First-principles data

| Crystal | System | Theory | Local magnetic moment on the solute atom [μB] | Difference in total spin moment between the defective and perfect supercells, M(defect) − M(perfect) [μB] |
|---|---|---|---|---|
| α-Co | Ge–vacancy pair, in the lowest-energy configuration along its migration path | RPBE | -0.1 | -3.5 |
| Ni | N interstitial, in the lowest-energy configuration along its migration path | RPBE | 0.0 | -3.0 |